| Compound | Symmetry | System | Functional | Result |
|---|---|---|---|---|
| Fe₂CoNiGe₈ | Immm | - | PET-OMat-S (machine-learned potential) | B_0 106 GPa |
| SiSn(001) surface | P4₃22 | 11.9 Å thick hydrogen-passivated film | GGA-PBEsol | valence band maximum below the vacuum level 4.79 eV |